Simulation summary

When a neutral missing Ge atom in tetragonal ordered CaIrGe₀.₅Si₀.₅ in P4mm, tetragonal (24-atom cell, from the pure elements) is calculated with PBEsol, the formation energy E_f is 2.9 eV.